Calculated properties

crystal	space group	case	method	remark	result
Al2Se2S	Cm	-	HSE06+D3(BJ)	-	E_f -1.1 eV atom⁻¹
cubic ZrIrCoAl	No. 216	-	PET-OMat-S (machine-learned potential)	-	E_f -0.7 eV atom⁻¹
Zr3C	Immm	on the lattice of Ti3C	HISS	-	mean density of states in a window of roughly ±0.2 eV centred on EF 0.713 states/eV per atom; average electron speed at the Fermi level 3.837 10⁵ m/s
cubic CuZn6	No. 225	-	TM	-	calculated band gap 0.0 eV
Hf4NiZn	Cmmm	-	HSE06 hybrid DFT	-	calculated band gap 0.0 eV
hexagonal CaNiCu4	No. 187	-	DFT-LDA	-	mean density of states in a window of roughly ±0.2 eV centred on EF 0.362 states/eV per atom
tetragonal Y4InZn	No. 123	-	r2SCAN meta-GGA	without LO-TO splitting	top zone-centre optical mode 143 cm⁻¹
cubic CsNa2As	No. 225	-	SCAN	-	mean atomic volume 29 A^3/atom